First-principles data

At the r²SCAN+rVV10 level, AlMeCl2 adsorbed on bare Si(100), with buckled dimers (p(2×2)) (coverage 0.85 per nm², reacted: split into AlCl2 (on Si) and CH3 (on Si), 1 Al-C bond opened) (remark: this method missed its lab check; counts from the monomer, though the vapour can be largely dimers; other products may be lower) shows a reactive adsorption energy from the gas (negative if exothermic) of -2.56 eV.
At the RPBE-D3//r²SCAN+rVV10 level, MeCHO adsorbed on α-cristobalite SiO2(101) with 2.4 OSiMe3 and 2.4 OH per nm² (coverage 0.61 per nm², reacted: C3H7O (with CH3 from the surface, on Si)) (remark: not checked against measurements; one of several forms of this termination; other products may be lower) shows a reactive adsorption energy from the gas (negative if exothermic) of -1.59 eV.